{"compound": "LaZr9O20", "space_group": "P1, No. 1", "method": "r²SCAN", "B0 [GPa]": 201}
{"compound": "Y3Cu3Sb4", "space_group": "I-43d, No. 220", "method": "GGA-PBEsol", "B0 [GPa]": 87}